First-principles data

According to PBEsol, CrNaSe2 (space group R-3m, No. 166) (+1.5% uniaxial strain along [1-100], other dimensions held) (remark: doubtful) has a harmonic mean of the directional hole effective masses of 2.719 mₑ.